Simulation summary

DFT (PBE) run on LaSn2Pb (P4/mmm) finished: ρλ figure of merit for basal-plane transport = 10.80 10⁻¹⁶ Ω m², product of resistivity and electron mean free path along the c direction = 10.62 10⁻¹⁶ Ω m², mixing energy relative to LaSn3 and LaPb3 in the Pm-3m structure = 7.203 meV atom⁻¹, polycrystalline shear modulus in the Voigt-Reuss-Hill approximation = 24.20 GPa, Young's modulus (Voigt–Reuss–Hill average) = 62.82 GPa, VRH Poisson's ratio = 0.298